DFT results

Calculations on TlCuSeO5H (space group P2_1/m) with r²SCAN+rVV10 yield a phonon cut-off frequency ν_max of 3649 cm^-1, a highest longitudinal-optic mode frequency at the Brillouin zone centre of 3646 cm^-1, a centroid of the phonon DOS of 486 cm^-1, a Debye temperature ΘD based on the mean phonon frequency ⟨ω⟩ of 933 K, a widest phononic band gap of 2691 cm^-1 and an energy of zero-point lattice vibrations of 90.4 meV per atom.
Calculations on VMgO3 (space group Pnma) with r²SCAN+U yield a mass-specific isochoric heat capacity at 298 K of 0.756 J g⁻¹ K⁻¹.
With r²SCAN + spin-orbit coupling, we obtain for holes in β-Zr2O9P2 a Seebeck coefficient α for a doping density of 1e+18/cm³ at 300 K of 700 μV K⁻¹, a Seebeck coefficient α for a doping density of 1e+19/cm³ at 300 K of 502 μV K⁻¹, a Seebeck coefficient α for a doping density of 1e+20/cm³ at 300 K of 306 μV K⁻¹ and a Seebeck coefficient α for a doping density of 1e+21/cm³ at 300 K of 131 μV K⁻¹.
Calculations on NiIn2GeO6 (space group R3) with r²SCAN+U and HSE06 yield a max. longitudinal piezo coefficient e of 1.76 C/m2, a longitudinal piezoelectric d constant maximised over direction of 8.1 pC/N, a max. shear d coefficient of 6.8 pC/N, a magnitude of dh of 6.9 pC/N, a largest longitudinal open-circuit electric field per unit uniaxial stress of 57.7 mV m/N and a maximum k_t² of 9.5 %.